Ag4Sn2Se5 in R-3m | r2SCAN+D3(BJ)-ATM | mean atomic volume: 24.9 A^3/atom
CoNi2Cu2Al5 in P4mm, No. 99, substitutional Mn on the Cu site (MnCu) (next to 8 Al, 5 Cu and 1 Ni), 1 in 8 | r2SCAN | lattice parameter a: 2.880 angstrom | c: 14.66 angstrom | ⟨d⟩ from the doped site to its 14 NNs: 2.714 angstrom | lattice volume change on a per-atom basis: 0.125 %
SrNbNO2 in P4mm, C substituting for N, 1 in 8 | r2SCAN | energy of substitution: 4.19 eV
SrPdMnGe2 in I-4m2, No. 119 | PET-OMat-S (machine-learned potential) | G_Hill: 45.13 GPa | isotropic Young's modulus in the Voigt–Reuss–Hill (VRH) scheme: 114.5 GPa | elastic tensor component C11: 152.1 GPa | elastic tensor component C12: 33.39 GPa | elastic tensor component C13: 61.96 GPa | elastic tensor component C33: 122.0 GPa
(001) IrSbAs surface in P21/c, No. 14, 8.8 Å film | HSE06 | vacuum work function: 4.78 eV
scheelite-type YVO4 in I41/a, La substituting for V, 1 in 4 | r2SCAN0 | calculated energy gap between occupied and unoccupied states: 3.127 eV | net μ_spin per cell: 2 μ_B | maximum spin magnetic moment on a single atom: 0.593 μ_B
GeS2 (germanium(IV) sulfide) in P42/nmc, No. 137, substitutional Te on the S site (TeS), 1 in 16 | r2SCAN+D3(BJ) | lattice parameter a: 3.507 angstrom | c: 11.21 angstrom | ⟨d⟩ from the doped site to its 2 NNs: 2.543 angstrom | lattice volume change on a per-atom basis: 3.611 %
(100) CaGa4 surface in I4/mmm, No. 139, 8.6 Å film | r2SCAN+D3(BJ)-ATM | DOS near E_F (about ±0.2 eV): 0.376 states/eV per atom